First-principles data

Compound; Symmetry; Case; Method; Néel temperature in the mean-field approximation from a fit to the energies of magnetic configurations [K]; Weiss constant from a fit to ordered spin states [K]; Width of the magnon spectrum from mapping the energies of magnetic orders onto a spin model [meV]; Spin-wave velocity (total-energy mapping) [km/s]
Fe₃SbAs₂O₁₂; I4₁md; transition: Néel; r2SCAN+U fit to orders; 316; -497; 41; 8.4